Computed values

Calculations on monoclinic Ni3PdPt4Sn4 intermetallic (space group Cm, monoclinic) with GGA-PBEsol yield a formation energy from the elements of -0.3 eV per atom.

With optB88-vdW, we obtain for trigonal ordered Sr2Ag2As0.5P0.5Bi (space group P3m1, trigonal) (remark: doubtful: it includes the strain energy of another functional's geometry) a formation energy from the elements of -0.7 eV per atom.

With DFT-LDA, we obtain for trigonal Zr6N6TeS2 (space group P-31m, trigonal) (remark: doubtful: it includes the strain energy of another functional's geometry) a formation energy from the elements of -1.9 eV per atom.

With PET-OMat-S (machine-learned potential), we obtain for monoclinic Co3AuNi4 intermetallic (space group Cm, monoclinic) a formation energy from the elements of 0.1 eV per atom.

Calculations on tetragonal Pd2Pt3Ni2 intermetallic (space group I4mm, tetragonal) with GGA-PBEsol yield a formation energy from the elements of 0.0 eV per atom.

With GGA-PBEsol, we obtain for orthorhombic cadmium iron oxide (CdFe2O4) (space group Imma, orthorhombic) a formation energy from the elements of -1.2 eV per atom. Measurements on CdFe2O4 (Fd-3m) find a formation enthalpy of -1065 kJ/mol (298 K).

With GGA-PBEsol, we obtain for hexagonal titanium niobium aluminum carbide (TiNbAlC) (space group P-6m2, hexagonal) a formation energy from the elements of -0.7 eV per atom.

With HSE, we obtain for rhombohedral MgMn4S3Se2 (space group R3m, rhombohedral) (remark: not the ground state) a formation energy from the elements of -1.2 eV per atom.

With rev-vdW-DF2, we obtain for monoclinic SbP3Se6 (space group P2_1/m, monoclinic) a formation energy from the elements of 0.0 eV per atom.

With DFT-LDA, we obtain for monoclinic YIrIn intermetallic (space group C2/m, monoclinic) (remark: doubtful: it includes the strain energy of another functional's geometry) a formation energy from the elements of -0.6 eV per atom.

With r²SCAN, we obtain for HfZr3P4 (space group P-6m2) (P-6m2 order with 20% unlike pairs) a formation energy from the elements of -1.5 eV per atom.

Calculations on hexagonal chromium nitride (CrN2) (space group P-6m2, hexagonal) with SCAN yield a formation energy from the elements of -0.3 eV per atom.

With BEEF-vdW, we obtain for trigonal TiPtS3Te (space group P3m1, trigonal) a formation energy from the elements of -0.8 eV per atom.

With rev-vdW-DF2, we obtain for trigonal Ta3TiC2Pb2 (space group P3m1, trigonal) (remark: doubtful: it includes the strain energy of another functional's geometry) a formation energy from the elements of -0.3 eV per atom.

Calculations on orthorhombic potassium mercury fluoride (KHg2F5) (space group Immm, orthorhombic) with GGA-PBEsol yield a formation energy from the elements of -1.7 eV per atom.

Calculations on trigonal tungsten iridium cobalt silicide (W2IrCo2Si4) (space group P3m1, trigonal) with GGA-PBEsol yield a formation energy from the elements of -0.3 eV per atom.

With HSE, we obtain for orthorhombic SrLaNaSTe2 (space group Cmcm, orthorhombic) (remark: doubtful: it includes the strain energy of another functional's geometry) a formation energy from the elements of -1.7 eV per atom.

Calculations on tetragonal magnesium tin selenide (MgSn4Se5) (space group I4/m, tetragonal) with DFT-LDA (remark: doubtful: it includes the strain energy of another functional's geometry) yield a formation energy from the elements of -0.6 eV per atom.

With rev-vdW-DF2, we obtain for Zr2TiSnS8 (space group P-3m1) a formation energy from the elements of -1.3 eV per atom.

With MS0, we obtain for tetragonal magnesium indium selenide (Mg4InSe5) (space group I4/mmm, tetragonal) (remark: doubtful: it includes the strain energy of another functional's geometry) a formation energy from the elements of -1.1 eV per atom.

Calculations on cubic cesium indium fluoride (Cs3InF6) (space group Fm-3m, cubic) with WC yield a formation energy from the elements of -2.7 eV per atom.

Calculations on monoclinic yttrium gallium nitride (YGaN2) (space group C2/m, monoclinic) with r²SCAN yield a formation energy from the elements of -1.0 eV per atom.

Calculations on cubic CsRbLaRuO6 (space group F-43m, cubic) with MACE-MPA-0 (machine-learned potential) yield a formation energy from the elements of -1.8 eV per atom.

Calculations on tetragonal Ag4TeF2 (space group I4/mmm, tetragonal) with r2SCAN+D3(BJ) yield a formation energy from the elements of -0.5 eV per atom.